cubic VCu3 (Fm-3m) by HSE06 -> cell volume per atom 12.1 Å³ per atom
YPd2Al (P63/mmc), at 3 GPa by HSE06 -> calculated band gap 0.00 eV
rhombohedral CsBiSTe (R3m) by PBEsol (remark: doubtful) -> harmonic average of the effective mass of holes over crystal directions 0.622 m_e
tetragonal NiAu (P4/nmm), at 6 GPa by r²SCAN+rVV10 -> cell volume per atom 13.4 Å³ per atom
orthorhombic MgZnO2 (Pmn21), +1.6% biaxial strain in the (001) plane, other dimensions held by PBEsol -> elastic strain energy 4.489 meV per atom, average of the two in-plane principal stresses (tension taken as positive) 4.277 GPa
tetragonal AcCuOTe (P4/nmm), +1% biaxial strain in the (001) plane by PBEsol -> cell volume per atom 21.0 Å³ per atom
C40 TiSi2 (P6222) by HSE06 -> D(E) averaged from about 0.2 eV below to about 0.2 eV above EF 0.316 states/eV per atom
ScGaO3 (R-3c) by WC -> cell volume per atom 10.5 Å³ per atom